B3LYP-D4/C-PCM gives the second transition state in the aqueous cleavage of the Si-B bond of SiH2(OH)-BH3⁻ (a cluster model of boron-doped silicon) by NH2O⁻ (3 further explicit waters, etchant at 1 mol/L, direct path with no adduct; at this point: Si-O forms and Si-B breaks) (remark: continuum solvation is poor at so high a charge) a Si(central)–B(leaving) bond length of 2.512 Å, a modulus of the imaginary frequency ω_i of 72 cm⁻¹, an internuclear distance of the nascent Si–O bond of 3.158 Å and an angle between the incoming and leaving groups at the reaction center of 145 deg.